Computed values

Compound & Symmetry & Method & V/N [Å³/atom] \\
\hline
CaYB4 (calcium yttrium boride) & #191 & PET-OMat-S (machine-learned potential) & 12.2 \\